Calculated properties

GeSi11C2 in R3m, -2.4% uniaxial strain along [0001] / DFT (PBEsol) / volume 17.1 A^3/atom
ordered AlP₀.₂As₀.₆Sb₀.₂ in Imm2, #44 / r2SCAN+D3(BJ)-ATM / volume 23.3 A^3/atom